DFT results

Compound; Space group; System; Method; Remark; Result
hexagonal ZnCaGe; P6_3/mmc; -; r²SCAN+SOC; -; mean density of states in a window of roughly ±0.2 eV centred on E_F 0.193 states/eV per atom
(001) monoclinic Ni2GeSi surface; P2_1/m; film 5.7 angstroms in thickness; PBEsol; -; calculated VBM–CBM gap 0.00 eV
trigonal FeMnSi; P3m1; V_Si⁰ (next to 5 Fe and 3 Mn), periodic cell with 36 atoms; optPBE-vdW; "not the ground state; doubtful: the moment doesn't fit the electron count, so bands are partly filled on this k-mesh"; "net spin magnetization integrated over the cell 25.05 μB; largest local spin magnetic moment μ_spin 2.465 μB"
trigonal B4P3As; P3m1; P_B⁰ (site 1 of 4), 32-atom cell, μ_i = μ_i(pure element); mBEEF; doubtful; formation enthalpy 3.64 eV
In3AlAs4; I-42m; neutral As-on-Al antisite, 40-atom cell, from the pure elements; LDA; doubtful; formation enthalpy 2.21 eV
orthorhombic AgLaSrSTe2; Cmcm; -; BEEF-vdW; -; calculated VBM–CBM gap 1.21 eV
triclinic Ga3Zn7; P-1; Zn_Ga⁰ (10-fold site), periodic cell with 30 atoms; vdW-DF-cx; -; mean density of states in a window of roughly ±0.4 eV centred on E_F 0.256 states/eV per atom
(10-11) rhombohedral Ga2Ir2Ta2Zr surface; R-3m; film 7.4 angstroms in thickness; PBEsol; -; mean density of states in a window of roughly ±0.2 eV centred on E_F 0.726 states/eV per atom
orthorhombic Ni3RhFe4; Pmma; Pt_Ni (site 3 of 3), sublattice concentration 1/12; PBEsol; -; "mean density of states in a window of roughly ±0.4 eV centred on E_F 1.133 states/eV per atom; spin polarization around the Fermi energy -10.59 %; net spin magnetization integrated over the cell 50.45 μB; largest local spin magnetic moment μ_spin 2.677 μB"
Na2Fe2OSe2; I4/mmm; -; PET-OMat-S (machine-learned potential); -; atomic volume 18.6 Å3/atom
InNbO4; P2/c; Ag substituting for In, 25% Ag; HSE06; doubtful: the cells may differ in a second way, such as a distortion that only some of them made, so their differences needn't come from the stated change; "calculated max. energy gap near E_F 2.403 eV; calculated gap between the highest occupied and lowest unoccupied levels 1.613 eV"
rhombohedral Ga6NP4As; R3; -; B3PW91; -; calculated VBM–CBM gap 1.58 eV
scheelite-type MoCaO4; I4_1/a; S_O, sublattice concentration 1/16; HSE06; -; energy of substitution 3.53 eV
rhombohedral NiCo3Ti2; R-3m; Sc_Ti, sublattice concentration 1/8; HSE06; doubtful: the cells may be in different spin or electronic states, so their differences needn't come from the stated change; mean density of states in a window of roughly ±0.4 eV centred on E_F 0.526 states/eV per atom
(100) tetragonal HfYSb surface; P4/nmm; film 8.5 angstroms in thickness; optB86b-vdW; -; electron work function 3.86 eV
rhombohedral CuAgBa2; R3m; V_Ba⁰ (site 1 of 2), 28-atom cell, μ_i = μ_i(pure element); LDA; doubtful: it includes the strain energy of another functional's geometry; formation enthalpy 2.61 eV